First-principles data

PBEsol on HSE06 geometries predicts that a vacancy of N in wurtzite AlN [P63mc] (charge -2, spin 1/2, about Cs symmetry, nucleus: Al with 3 N at 1.93 to 1.96 Å, 2.74 Å from the atom with the most spin) (remark: rough, as it's sensitive to the k-mesh; the isotropic part lacks core polarization) has an isotropic hyperfine parameter a for ²⁷Al of 4.44 MHz and an axial part b of the aluminum-27 hyperfine interaction (A∥ = A_iso + 2b) of -2.52 MHz.
r2SCAN on HSE06 geometries predicts that P_{Al} in sapphire (aluminium oxide) (charge -3, spin 1/2, about C1 symmetry, nucleus: Al with 3 O at 1.79 Å, 2.31 Å from the atom with the most spin) (remark: this charge is never the stable one; the isotropic part lacks core polarization) has an isotropic hyperfine parameter a for ²⁷Al of -25.7 MHz and an axial part b of the aluminum-27 hyperfine interaction (A∥ = A_iso + 2b) of -0.58 MHz.